Computed values

We ran PBEsol on In2AsSb in P3m1 and found that its formation energy is -0.10 eV/atom.